DFT results

Mo [Im-3m] / r2SCAN meta-GGA (remark: not checked against measurements) / electron-phonon coupling constant λ: 0.419 / transport lambda from the Eliashberg transport spectral function, 2∫α²_trF(ω)/ω dω: 0.389 / logarithmic average phonon frequency ω_log: 23.0 meV [expt.: electron–phonon coupling constant 0.41 (bcc, by McMillan's formula, Coulomb pseudopotential taken as 0.13)]
corundum (Al2O3), Cu at an interstitial site, most stable configuration on the diffusion path / HSE06 hybrid DFT (remark: not checked against measurements) / V_rel (q = +2, E_F = VBM): 12.0 Å3 / charge-state +2 relaxation volume, Fermi level pinned to the conduction band edge: 28.4 Å3
4H-SiC [P63mc], Se on Si's site next to a vacancy of Si, in the lowest form on its migration path / DD-r2SCAN (remark: a rival form or path lies close; the supercell may bias an open shell's anisotropy; not checked against measurements) / lowest principal value of the force dipole tensor at defect charge q = +1, Fermi level at the top of the valence band (positive when it dilates the crystal): -25.8 eV / elastic dipole tensor, middle principal component, q = +1, E_F at VBM, positive if the defect expands the lattice: -3.1 eV / maximum principal elastic dipole, charge +1, E_F − E_VBM = 0 (positive for expansion): 5.2 eV
LuNi2Si2 [I4/mmm], structure optimized with r2SCAN / LAK / specific Sharvin conductance, (001) plane: 0.864 ×10¹⁵ S/m² / specific Sharvin conductance, (100) plane: 0.703 ×10¹⁵ S/m² / specific Sharvin conductance, (110) plane: 0.665 ×10¹⁵ S/m² / specific Sharvin conductance, (101) plane: 0.743 ×10¹⁵ S/m² / specific Sharvin conductance, (111) plane: 0.694 ×10¹⁵ S/m²
cyclo[CH2CH2CH2CH2CHCH]* on W(110) / rev-vdW-DF2 (remark: this method missed its lab check on binding energies) / harmonic ΔG_ads at 200 °C, 10 Pa: -0.59 eV / harmonic ΔG_ads at 300 °C, 10 Pa: -0.31 eV / harmonic ΔG_ads at 400 °C, 10 Pa: -0.04 eV
[ZrCl2(OH)2(H2O)2] dissolved in water, singlet state, distorted octahedral geometry / B3LYP-D4/C-PCM with no outer waters / shortest Zr–Cl bond distance: 2.476 Å / longest Zr–Cl bond: 2.535 Å / shortest zirconium–hydroxide bond length: 1.945 Å / maximum Zr–OH bond distance: 1.976 Å / min. Zr–water bond length: 2.304 Å / longest Zr–water bond distance: 2.324 Å
post-perovskite NaIrO3, after r2SCAN structural relaxation, unit cell with a < c < b / DFT (PBEsol) / specific Sharvin conductance, (001) plane: 0.445 ×10¹⁵ S/m² / specific Sharvin conductance, (100) plane: 0.663 ×10¹⁵ S/m² / specific Sharvin conductance, (010) plane: 0.0540 ×10¹⁵ S/m² / specific Sharvin conductance, (110) plane: 0.634 ×10¹⁵ S/m² / specific Sharvin conductance, (101) plane: 0.672 ×10¹⁵ S/m² / specific Sharvin conductance, (011) plane: 0.367 ×10¹⁵ S/m²
N on O's site in amorphous In-Zn oxide (In:Zn = 1:1), at an O site originally bonded to Zn at 1.93 Å, In at 2.11 Å, In at 2.13 Å, In at 2.62 Å, Fermi level at the conduction band minimum, against ½N2 and ½O2 / r2SCAN meta-GGA (remark: a learned potential made the glass; not checked against measurements, and a related check on crystals missed; one site in one model) / defect formation energy E^f[X^q] for q = +1: 5.16 eV / defect formation energy E^f[X^q] for q = -1: 4.29 eV
V2N [P-31m], vacancy-mediated migration of W, replacing vanadium, with a vanadium-site vacancy as its partner / r2SCAN meta-GGA (remark: not checked against measurements; a lower path may be missing; activation energies built on it missed their lab check) / barrier to long-range 3D migration: 3.44 eV / peak energy of the highest impurity–vacancy exchange step, measured from the most strongly bound impurity–vacancy pair: 3.01 eV
a-Si3N4 surface bearing 4.3 NH2 groups and 4.3 NH groups per nm², reaction OctPO3H2 → C8H18O3P* + H* (by O-H scission, opening one of the surface's Si-N bonds; OctPO3H2 = octylphosphonic acid), A = 2.33 nm², P = 10 Pa / transition-state theory on HSE06-D3(BJ)//r2SCAN+rVV10 (remark: r2SCAN+rVV10 missed its lab check on sticking probabilities; a higher saddle may lie on the way; its edge-sharing tetrahedra may be unusually reactive; one patch of a glass that a learned potential made; the slab has a lower form) / common logarithm of the forward reaction rate coefficient (per second, from the adsorbed state) at 250 °C: 10.7
gas-phase ion-pair formation e⁻ + ZrCl3(NHtBu) → ZrCl3⁻ + NHtBu⁺ (rearranged) + e⁻ / B2GP-PLYP-D3(BJ)//ωB97X-D3(BJ) (remark: not checked against measurements; a ground state's spin is unsure; spin-contaminated) / thermochemical threshold E_th(0 K): 7.92 eV
neutral Ru atom interacting with a neutral Cs atom in vacuum, most stable electronic state found, E = 0 for the dissociated atoms / scalar-relativistic CCSD(T) (remark: not checked against measurements) / interaction energy ΔE_int at 0.35 Å: 9007.1 eV / interaction energy ΔE_int at 0.4 Å: 6228.2 eV / interaction energy ΔE_int at 0.45 Å: 4504.7 eV / interaction energy ΔE_int at 0.5 Å: 3346.4 eV / interaction energy ΔE_int at 0.6 Å: 1905.1 eV / interaction energy ΔE_int at 0.7 Å: 1103.5 eV